Computed values

Compound & Space group & System & Functional & Result & measured \\
\hline
Mn$_3$NiMgO$_8$ & R$\bar{3}$m & - & r2SCAN+U & magnetic moment 0.54 μB per atom & - \\
LiBe2BO4 & I-4 & - & r²SCAN & formation energy -2.68 eV per atom & - \\
Na$_8$GdGa$_6$Ge$_5$O$_{24}$(CH$_4$)(BH$_4$) & P2 & - & HSE & calculated least direct gap 4.92 eV & - \\
ZnHg$_2$MgSe$_4$ & I$\bar{4}$ & (1 0 3) facet & r2SCAN+rVV10 & surface energy 0.54 J/m² & - \\
MgK$_6$I$_8$ & Fm$\bar{3}$m & - & HSE & calculated band gap 4.60 eV & - \\
Ba3ZnTa2O9 & P-3m1 & - & HSE & calculated least direct gap 5.21 eV; calculated band gap with spin-orbit coupling 4.96 eV; density 7.93 g/cm³; energy above competing phases -32 meV/atom & density = 7.92 g/cm³ (1:2 ordered hexagonal perovskite, theoretical density from lattice parameters) \\
WSc$_4$Lu$_2$N$_8$ & Imm2 & - & r²SCAN & volume 12.4 Å³ per atom & - \\
SnBa$_6$O$_2$ & C2/m & (1 1 1) facet & r2SCAN+rVV10 & work function 2.44 eV & - \\
Sc$_2$MgO$_4$ & Fd$\bar{3}$m & oxygen vacancy (V$_\text{O}$) & r2SCAN, against HSE06's band edges & O vacancy's donor level below the conduction-band bottom 1.64 eV; defect's deepest level, from the nearer band edge 2.47 eV & - \\
Sr2InMoO5N & Cmc21 & - & r²SCAN & magnetic moment 0.00 μB per atom & - \\
Sn$_{15}$Ni$_8$La$_6$Ba$_2$Sb & Pmm2 & - & r²SCAN & formation energy -0.66 eV per atom & - \\
SrCdS2 & R-3m & (10-14) surface & r2SCAN+rVV10 & ionization energy 5.01 eV & - \\
ZnSc$_4$HfAs$_6$O$_{24}$ & Imm2 & - & r²SCAN & shear modulus 70 GPa; Young's modulus 185 GPa & - \\
VGa$_{20}$Y$_{11}$O$_{48}$ & C2 & - & r2SCANh & calculated least direct gap 3.43 eV; density 5.81 g/cm³ & - \\
Sc3As2 & Pnma & - & r²SCAN & density 4.62 g/cm³; energy above competing phases -10 meV/atom; cohesive energy 4.89 eV/atom; states at Fermi level 0.58 per eV per atom & - \\
TiSmO$_2$N & Pmc2$_1$ & - & r²SCAN & formation energy -2.98 eV per atom & - \\